| Crystal | Space group | System | Functional | Work function Φ [eV] |
|---|---|---|---|---|
| Co7Ga | Fm-3m, No. 225 | (110)-oriented surface, top layer half a layer of Co, then Co3Ga | r²SCAN | 4.53 |